Simulation summary

With r2SCAN+rVV10, for the best-conducting or the mean polarisation, we obtain for indium monotelluride (space group F-43m, no. 216) a photon energy at which the imaginary part of the interband dielectric function reaches 1 (highest-conductivity polarization or polarization average) of 0.69 eV and a lowest plasmon energy ħω_p (highest-conductivity or averaged polarization) of 1.04 eV.
Calculations on BeCdTe2 (space group I-42d, no. 122) with vdW-DF3-opt2 yield an E_f of -0.4 eV/atom.